Within PBEsol with ACBN0's U's, CrBe3O6 [P-421m] is found to have an average ACBN0 Hubbard U on the p orbitals of the most electronegative anion of 8.5 eV.